Simulation summary

Compound  Symmetry  Case  Functional  Remark  Result
otherwise H-covered Si(001)-2×1  -  band of the antisymmetric Si-H stretch of SiH3 bonded to Ge (4 modes per cell) at the reacting site after the step Si2H6(g) → SiH3* + SiH3* (at the two atoms of one dimer (bare Ge and bare Ge)), 2.4 nm² cell  GGA-PBEsol  not checked against measurements; the product may have lower forms; rough, from few k-points  in-plane IR intensity per cell (x + y) 340 km/mol
HfCl4 adsorbed on bare Cu(110)  -  coverage 0.93 per nm², intact  r2SCAN+rVV10  -  adsorbate net charge from Bader analysis -0.41 e; adsorbate-induced work-function shift, Δφ 0.19 eV
orthorhombic Ni3Sb  -  (011) top surface, current along [100], single crystal with fully diffuse surfaces, with the a axis shorter than b  r2SCAN + a Boltzmann size-effect model  not checked against measurements; its bulk resistivity comes from a calculation that missed its lab check  electrical resistivity at T = 295 K for a square cross-section interconnect line with 5 nm width 20.3 uOhm cm; electrical resistivity at T = 295 K for a square cross-section interconnect line with 10 nm width 14.4 uOhm cm; electrical resistivity at T = 295 K for a square cross-section interconnect line with 20 nm width 11.5 uOhm cm
Sc(C2H5)Cp2 adsorbed on Al/Sc-terminated Al3Sc(111)  -  -  RPBE//rev-vdW-DF2  the same calculation in rev-vdW-DF2 missed its lab check; some starts fell apart, so it may be short-lived  ΔE_f (vs. Sc(s), CH4(g), H2(g)) 12.90 eV
Si dangling bond back-bonded to one Ge, one O and one Si near the interface of HfO2/SiO2 on Si0.75Ge0.25(001) pseudomorphically strained to Si  -  0.6 Å into the Si0.75Ge0.25 from interface 1, the upper (001) face of Si0.75Ge0.25 against SiO2, total charge 0, reaction: Si-H + H′2 → Si-H′ + HH′  HISS  one path at one site in one model; an end point may not be fully relaxed; the same calculation in HSE06 missed its lab check  E_FS − E_IS -0.26 eV
the gas-phase dissociative electron attachment e⁻ + HfF2Cl → HfF2⁻ + Cl  -  -  PBE0-D3(BJ)//ωB97X-D3(BJ)  not checked against measurements  thermochemical onset at 0 K 4.32 eV
bcc W(110) / 7 atomic planes of Ta-terminated rock-salt TaN(111) / fcc Cu(111) junction  -  listed from the bottom up, matched at 10:9:12 surface cells, strained by up to 4.1%, each crystal's close-packed rows turned from the last one's by 0° then 29°  r²SCAN  an idealized interface; a lower structure may exist  interlayer spacing between the TaN and the upper Cu 2.26 Å; shortest interfacial N-Cu distance, TaN to top Cu 3.47 Å; shortest interfacial Ta-Cu distance, TaN to top Cu 2.50 Å
the reaction CF3C(O)2CHC(CF3)O* → hfac* + O* on Ru(0001)  -  hfac: hexafluoroacetylacetonate  harmonic transition-state theory on r2SCAN+rVV10//rev-vdW-DF2  the same calculation in rev-vdW-DF2 missed its lab check on barriers  log10 of the forward rate coefficient in s⁻¹ at 200 °C 9.4; log10 of the forward rate coefficient in s⁻¹ at 300 °C 10.1; log10 of the forward rate coefficient in s⁻¹ at 400 °C 10.5; log10 of the reverse rate coefficient in s⁻¹ per surface site at 300 °C, for unit coverages of the reacting species -1.9
displacement of 2 H2O from aqueous [Y(H2O)8]³⁺ by one C2H3O2⁻ anion to form [Y(C2H3O2)(H2O)6]²⁺  -  ligand, in any protonation state: acetate  ωB97M-V/C-PCM//B3LYP-D4 with no outer waters  the same calculation in ωB97M-V/SMD missed its lab check  common logarithm of the equilibrium binding constant at 25 °C 13.8
am-SiO2 with a surface concentration of 4.1 Si-CH3 moieties per nm²  -  O atom (in OH; bonded to H, and to C of the surface; accepting an H bond from O, donating an H bond to O) of reacted H2O2 (split into OH (on Si) and CH4O (with CH3 from the slab, with no bond to the surface)), coverage 0.69 per nm²  PBEsol ΔSCF on r2SCAN+rVV10 geometries  not checked against measurements; one small patch, and a learned potential made the glass; other products may be lower  O 1s CLS vs. gaseous H2O2 (O site bonded to H and O) -2.79 eV
gaseous WH2F3  -  name: trifluorodihydridotungsten  CCSD(T)//ωB97X-D3(BJ)  not checked against measurements  ionization energy without geometry relaxation 8.90 eV; first adiabatic ionization energy 8.60 eV; vertical electron affinity (VEA) 0.87 eV
zincblende GeSi  F-43m, No. 216  complex formed by a silicon vacancy defect and the hydrogen interstitial, an ordered alloy, in its lowest form at each charge  HSE  the spin is unsure; not checked against measurements  min eig(P_ij), elastic dipole tensor, q = -1, E_F − E_VBM = 0 (positive for expansion) -5.9 eV; intermediate principal value of the elastic dipole tensor (positive = expansive) for charge state -1, Fermi level at the VBM -5.9 eV; largest principal elastic dipole component, q = -1, Fermi level referenced to and set at the VBM (positive sign for lattice dilation) 1.6 eV
gaseous SnH(NH2)3⁺  -  doublet, cation of: triamidohydridotin  ωB97X-D3(BJ)  -  zero-point vibrational energy 2.227 eV
amorphous oxide of In and Zn in the atomic ratio 2:1  -  O atom (bonded to 3 In at 2.05 to 2.26 Å), defect-free, quenched sample 2  LAK on r2SCAN geometries  such values missed their lab check; a learned potential made the glass  ¹⁷O C_Q 4.38 MHz
wurtzite aluminium nitride  -  indium at the aluminum position, neutral, 1e20 defects/cm³, averaged over directions  HSE06 (partly with r2SCAN force constants) + T-matrix and Boltzmann transport  the same calculation in r2SCAN missed its lab check  k_L (T = 200 K) 190 W/(m K); k_L (T = 400 K) 110 W/(m K); k_L (T = 600 K) 78.7 W/(m K)
anti-aligned SnSe2 bilayer in the AbC AcB registry  -  at +2% biaxial strain, sites lettered from the bottom, anions in capitals  DFT-LDA  not checked against measurements  VBM energy with the top-side vacuum level set to zero -6.069 eV; conduction band minimum relative to the top vacuum level -5.573 eV